Computed values

Compound	Symmetry	System	Theory	Remark	Result
4H-SiC	-	H incorporated on the C sublattice, 2a site, CN = 4 (Si), d<sub>avg</sub> = 1.89 Å	DD-RSH-CAM	-	transition level (3+/+) above E<sub>v</sub> 0.98 eV; transition level (3+/+) below E<sub>c</sub> 2.36 eV; donor level (+/0) above E<sub>v</sub> 2.12 eV; donor level (+/0) below E<sub>c</sub> 1.22 eV; acceptor level (0/-) above E<sub>v</sub> 2.73 eV; acceptor level (0/-) below E<sub>c</sub> 0.61 eV
amorphous In-Ga-Zn oxide (In:Ga:Zn = 2:1:1)	-	O atom (of a hydroxyl; neighbours Ga at 1.95 Å (which has 4 O), Zn at 2.08 Å (4 O), Zn at 2.10 Å (5 O); H at 0.992 Å; 0.99 Å from the defect) at interstitial H (charge -1; as a hydroxyl; nearest metals Ga at 2.3 Å, Ga at 2.4 Å, Zn at 2.6 Å, Zn at 2.6 Å and Zn at 2.6 Å)	HSE06 ΔSCF on r²SCAN geometries	a learned potential made the glass; it may ionize in a larger cell; metals trap two of the electrons, and in HSE06 such forms are almost never as stable as charge +1; without the cell's charged background, about 0.2 eV higher per unit of positive charge	O 1s binding energy relative to the average for oxygen in the defect-free film 1.51 eV
freestanding ZnO thin film with (0001) orientation and 2 cation layers derived from the wurtzite structure (P63mc)	-	cell: 2×2, cell area: 36 Å², adsorbates per cell: 2 × (F⁻ on positive face + H⁺ on negative face)	r²SCAN+rVV10	not checked against measurements	out-of-plane distance between metal-ion layers 1 and 2, numbered from the positively poled face 2.598 Å
Mg-doped Pd(100) (one substitutional dopant, site 3.9 Å below the surface)	-	-	rev-vdW-DF2	this method missed its lab check on pure metals	Mg_Pd defect formation energy with chemical potentials from solid Mg and solid Pd -2.14 eV
a 3-layer stack of GaSe in AbbA BccB CaaC stacking	-	sites lettered from the bottom, anions in capitals	rev-vdW-DF2	not checked against measurements	in-plane lattice constant held at the single-layer value 3.783 Å; E<sub>b</sub> per interface 15.63 meV/Å²; Δφ (electrostatic potential in vacuum, above minus below) -48.3 mV; out-of-plane dipole moment per unit area P_2D (positive upward) -0.428 pC/m
CaZrO<sub>3</sub> perovskite	-	P21/c phase, (111) film, biaxial strain of +2%, a ≤ b ≤ c in pseudocubic notation	GGA-PBEsol	the same calculation in PBEsol on the r2SCAN+rVV10 structure missed its lab check	high-frequency dielectric constant along a 4.71; high-frequency relative permittivity ε<sub>∞</sub> in the b direction 4.71; optical permittivity ε<sub>∞</sub> along c 4.65
bimolecular gas-phase abstraction step CH<sub>3</sub> + IrH(CO)<sub>4</sub> → CH<sub>4</sub> + Ir(CO)<sub>4</sub>	-	-	ωB97X-D3(BJ)	-	bond length r(Ir–H) (reactant 1, reacting bond) 1.62 Å; Mayer bond order in reactant 1 of the Ir–H bond involved in the reaction 0.76; Hirshfeld partial charge on the Ir atom of the first reactant -0.02 e
Al substituting for Si at the Σ9 (221)[1-10] symmetric tilt grain boundary in fluorite CoSi2	-	solute concentration at the boundary of 1 atom/1.27 nm²	r²SCAN	not checked against measurements	effect of solute on work of separation, per solute atom, Rice-Wang (positive = cohesion-enhancing, negative = embrittling), without solute rearrangement to other surface sites 0.32 eV; change in the Griffith work of interfacial separation due to the solute (solute left at the site where cleavage finds it) 0.04 J/m²; as-cleaved fracture-surface segregation energy relative to substitutional solute in bulk CoSi<sub>2</sub> (negative = attractive) -0.07 eV
Mo<sub>2</sub>N	I4<sub>1</sub>/amd	isolated [100] wire in vacuum, 0.8 nm in diameter,, wire stoichiometry Mo<sub>12</sub>N<sub>6</sub>, 18 atoms in the 1D unit cell, temperature 300 K, axial current flow	PBEsol + non-self-consistent spin-orbit coupling on rescaled r²SCAN geometries	not checked against measurements; partly reconstructed from the ideal cut	ballistic conductance at E − E<sub>F</sub> = -0.2 eV 6.65 G₀; ballistic conductance at E − E<sub>F</sub> = -0.1 eV 5.84 G₀; ballistic conductance at E − E<sub>F</sub> = +0.1 eV 3.87 G₀; ballistic conductance at E − E<sub>F</sub> = +0.2 eV 4.81 G₀
N at the Σ3 (111)[1-10] symmetric tilt grain boundary in bcc Mo	-	interstitial, 2.91 solute atoms per nm²	PBEsol + Landauer transport	the same calculation in r2SCAN missed its lab check on pure metals' clean boundaries	additional specific resistance due to the solute -0.001 fΩ m²; RA product 0.769 fΩ m²; mean reflection coefficient for electrons 49.0 %; areal Landauer conductance 0.6377 ×10¹⁵ S/m²
gas-phase reaction SbH2(OEt) → SbH2 + OEt	-	-	a collision-limit estimate on ωB97M(2)//PBE0-D3(BJ)	not checked against measurements	upper bound on log10(k∞/s⁻¹) at 200 °C -11.4; upper bound on log10(k∞/s⁻¹) at 300 °C -6.1; upper bound on log10(k∞/s⁻¹) at 400 °C -2.4
amorphous mixed oxide of indium, gallium and zinc in the atomic proportions 2:1:3	-	Zn atom (bonded to 4 O at 1.92 to 2.13 Å) (the higher in coupling of 2 such), pristine, quenched model 2	r²SCAN with semicore states	such values missed their lab check; a learned potential made the glass	⁶⁷Zn quadrupolar coupling constant C_Q 22.2 MHz
gas-phase dissociative ionization e⁻ + GeMe3(vinyl) → GeMe2(vinyl) + CH3⁺ + 2 e⁻	-	-	ωB97M-V//ωB97X-D3(BJ)	not checked against measurements	0 K thermochemical limit for the reaction 13.12 eV
α-cristobalite SiO2(101) with 4.9 single silanols per nm²	-	etch step (*NH)(*O)2SiF + HF(g) + H2O(g) → (*O)2SiF2···*NH2 + H2O(g) (HF adding across the Si-N back bond, with H2O as the proton's relay; NH in place of one of the site's O neighbours), 1.63 nm² cell	r²SCAN+rVV10	not checked against measurements	E<sub>coads</sub> of both molecules before reaction (negative if bound) -1.28 eV; energy change of reaction, separated reactants to products after desorption -0.61 eV; reaction energy with products still adsorbed, relative to the separated reactants -1.13 eV; desorption energy of the gaseous reaction product 0.53 eV
*SiHN(C(CH<sub>3</sub>)(NCH<sub>3</sub>))(CH<sub>3</sub>) → *Me-amd + *SiH on NiSi<sub>2</sub>(111) (Si-term.)	-	Me-amd: N,N'-dimethylacetamidinate	r²SCAN+rVV10//rev-vdW-DF2	the same calculation in rev-vdW-DF2 missed its lab check; the barrier may be too low, as DFT didn't follow the whole path	activation energy (E<sub>a</sub>) relative to the adsorbed reactant state 0.86 eV
rocksalt ZrN	Fm-3m	Sb incorporated on the Zr sublattice	GGA-PBEsol	not checked against measurements	change in defect formation energy at -1.5% volumetric strain under hydrostatic deformation 133 meV; change in defect formation energy at +1.5% volumetric strain under hydrostatic deformation -134 meV; strain-induced change in formation energy, (001) biaxial strain of -2% 280 meV; strain-induced change in formation energy, (001) biaxial strain of +2% -292 meV; ΔE^f (σ ∥ [100], ε = -1%) 59 meV; ΔE^f (σ ∥ [100], ε = +1%) -61 meV